Cl diffusion along the Σ5 (001) twist grain boundary in fcc Rh by RPBE (remark: the same calculation in r2SCAN missed its lab check) => vacancy-mediated migration barrier of substitutional Cl on Rh sites along [310], as an Cl–vacancy pair 1.45 eV, vacancy-mediated migration barrier of substitutional Cl on Rh sites along [-130], as an Cl–vacancy pair 1.46 eV